With AM05, we obtain for GaAlAs2 (space group Pmm2) a computed band gap of 1.24 eV.

With SevenNet-l3i5 (machine-learned potential), we obtain for LuK3Br6 (space group R3) a wavenumber of the lowest-lying optical phonon at the Brillouin zone centre (negative if imaginary) of 38.36 cm⁻¹.

With DFT (LDA), we obtain for LaScNi2Sn2 (space group P-3m1) (+2.25% shear strain between [11-20] and [0001]) a D(E) averaged from about 0.2 eV below to about 0.2 eV above EF of 0.502 states/eV per atom, an E_strained − E_unstrained of 1.609 meV/atom and a shear component of the stress tensor of 1.155 GPa.

With HSE12, we obtain for HgTlCl (space group P4/nmm) a computed band gap of 0.00 eV.

Calculations on InGaMgO4 (space group Imma) with DFT-PBEsol yield a bulk modulus B of 154 GPa.

Calculations on Ca2NI (space group P63/mmc) (ε_biax = +1% in the (10-10) plane) with B3LYP yield a computed band gap of 3.87 eV.

With B1WC, we obtain for OsCsF6 (space group R-3m) an atomic volume of 19.0 Å³/atom.

With rev-vdW-DF2, we obtain for Mn2Mg2SiGe (space group Imma) (remark: not the ground state) an atomic volume of 15.7 Å³/atom.

With DFT-PBEsol, we obtain for Au2BaB2 (space group I4/mmm) a bulk modulus B of 66 GPa.

Calculations on SnSi2Ge2 (space group Cm) with DFT-PBEsol (remark: doubtful: the gap is so narrow that the bands may be inverted) yield a conduction-band effective mass of 0.22 m0.

With GFN1-xTB (tight binding), we obtain for In4NPAs2 (space group P3m1) (+3% biaxial strain in the (10-10) plane) an atomic volume of 25.3 Å³/atom.

With B3PW91, we obtain for Ba2LaRuO6 (space group P-1) (at 8 GPa) (remark: not the ground state) a computed band gap of 2.31 eV.

With DFT-r2SCAN, we obtain for NbMo5 (space group Cmmm) (on the lattice of VMo5) a D(E) averaged from about 0.2 eV below to about 0.2 eV above EF of 0.482 states/eV per atom, a polarization-averaged intraband plasma energy of 7.966 eV and an orientationally averaged ρλ figure of merit of 7.129 10⁻¹⁶ Ω m².

Calculations on Fe4VNb3Sb4 (space group P-43m) with DFT-HSE06 yield a computed band gap of 1.22 eV.

With DFT-r2SCAN, we obtain for Mo6Ta2Nb (space group P-31m) an atomic volume of 16.3 Å³/atom.

With DFT-HSE06, we obtain for CoV3Hf2 (space group R-3m) (-2% uniaxial deformation along [11-20]) an atomic volume of 15.3 Å³/atom.

Calculations on NaAl2S3I (space group Cm) (-2.25% biaxial strain in the (001) plane) with DD-r²SCANH yield a computed band gap of 4.58 eV.

With PBEsol+D3(BJ), we obtain for N (space group P63/mmc) (1.5 GPa) an atomic volume of 16.5 Å³/atom.

Calculations on ScMo5 (space group C2/m) with MACE-MPA-0 (machine-learned potential) yield an atomic volume of 16.4 Å³/atom.

With HSE12s, we obtain for RhPtO2 (space group R-3m) a D(E) averaged from about 0.4 eV below to about 0.4 eV above EF of 0.067 states/eV per atom.

Calculations on InNa5O4 (space group C2/m) with WC yield a conduction-band effective mass of 0.32 m0.

With MS2, we obtain for Ti2HfSi6 (space group C222) an atomic volume of 14.6 Å³/atom.

Calculations on Y4PSb3 (space group Cmmm) with DFT-r2SCAN yield an elastic-constant Debye temperature TD of 304.9 K.

Calculations on Ti3AlB (space group Pm-3m) with DFT (LDA) yield a wavenumber of the lowest-lying optical phonon at the Brillouin zone centre (negative if imaginary) of 203.7 cm⁻¹.